HSE06 predicts that Ra4Sb4Se11 (space group Pnnm) has a computed minimum direct band gap of 1.77 eV.
DD-r2SCANH with spin-orbit coupling predicts that ZnBe2Se3 (space group Cc) has a computed E_gap of 3.89 eV.
r2SCAN gives lanthanum platinum oxide (La2Pt2O7) (space group Fd-3m) a mean atomic volume of 13.3 Å³ per atom.
r2SCAN+rVV10 gives BaMg2In2 intermetallic (space group I4/mmm) a magnetization M of 0.00 μB/atom.
r2SCAN gives WV6BiSr4O22 (space group P1) a bulk modulus B0 of 78 GPa.
r2SCAN predicts that BaMgO2 (space group Cmcm) has a mean atomic volume of 15.7 Å³ per atom.
r2SCAN gives Pd7In intermetallic (space group Fm-3m) a shear modulus of 45 GPa and a Young's modulus of 124 GPa.
r2SCAN+rVV10 gives cesium silver titanium telluride (Cs2Ag2TiTe4) (space group C222) a heat of formation of -0.87 eV atom⁻¹.
r2SCAN+rVV10 gives Sc2SeS2 (space group Fddd) a magnetization M of 0.00 μB/atom.
r2SCAN+rVV10 gives the (100) surface of yttrium indium nitride (Y3InN) (space group Pm-3m) a surface energy γ of 1.34 J m-2.
r2SCAN gives ordered Ba0.5Sr0.5TiO3 (space group Fm-3m) a theoretical density of 5.57 g/cc and a formation energy ΔEcp relative to the most competing phases of 14 meV per atom.
r2SCAN+rVV10 predicts that silver mercury indium telluride (Ag3Hg2In3Te8) (space group P-4) has a computed E_gap of 0.12 eV.